Computed values

Rb2TeSOF4 (space group Cm) was studied in PBEsol, where its shear modulus (VRH average) equals 7.09 GPa, its Young's modulus (Voigt–Reuss–Hill average) equals 18.84 GPa, its highest Gamma-point phonon wavenumber of the calculated cell equals 788.5 cm-1, its Rb2TeO2F4–Rb2TeS2F4 mixing energy (C2/m endmembers as reference) equals 11.84 meV per atom, its ν_VRH equals 0.328 and its longitudinal acoustic velocity (polycrystalline average) equals 2.676 km s⁻¹.